{"compound": "Li4Cl3Br", "space_group": "C2/m", "system": "(010) surface, 5.5 Å film", "method": "r2SCAN", "electron affinity χ [eV]": 1.35}
{"compound": "rhombohedral indium(III) fluoride (InF₃)", "space_group": "R3̄c, rhombohedral", "system": "(112̄0)-oriented surface, 5.4 Å film", "method": "r²SCAN+D4", "electron affinity χ [eV]": 5.87}